Calculated properties

formula	symmetry	system	functional	result
Sn<sub>4</sub>TaS<sub>10</sub>	P-3m1, trigonal	-0.8% [1-100] uniaxial strain	rVV10	lattice constant a 3.654 Å; lattice constant c 29.42 Å; density 4.743 g/cm³; mean distance to the nearest neighbour 2.585 Å; shortest distance from S to its first shell of neighbours 2.545 Å; longest distance from S to its first shell of neighbours 2.606 Å
ordered PbSn<sub>0.5</sub>Ge<sub>0.5</sub>	P-4m2, tetragonal	-2% [110] uniaxial strain	r2SCAN meta-GGA	lattice constant a 4.604 Å; lattice constant c 6.621 Å; density 7.169 g/cm³; mean distance to the nearest neighbour 2.806 Å; shortest distance from Sn to its first shell of neighbours 2.898 Å; longest distance from Sn to its first shell of neighbours 2.898 Å
TaW2	Fmmm	+2.4% uniaxial strain along [001]	DFT (PBEsol)	lattice constant a 3.165 Å; lattice constant b 4.494 Å; lattice constant c 13.82 Å; density 18.54 g/cm³; mean distance to the nearest neighbour 2.742 Å; shortest distance from W to its first shell of neighbours 2.738 Å
CoIr2NiSi4	Pm	at 12 GPa	DFT (PBE)	lattice constant a 5.428 Å; lattice constant b 2.983 Å; lattice constant c 6.167 Å; density 10.22 g/cm³; mean distance to the nearest neighbour 2.314 Å; shortest distance from Si to its first shell of neighbours 2.276 Å